When C on Si's site near the interface of nitrided SiO2 on the polar faces of 4H-SiC (in a-SiO2 at a distance of 1.9 Å from interface 2, where the 4H-SiC (000-1) C face meets nitrided SiO2, at a position bonded to 4 O) is calculated with r2SCAN (remark: one site in one model; shallow levels aren't counted; includes a wider rearrangement of the stack; its rebonding leaves an atom further out short of a bond; involves a charge that breaks a bond of the interface's own), the stable charge state q at EF = EV (4H-SiC) is 1 e and the stable charge state at the CBM of 4H-SiC is -2 e.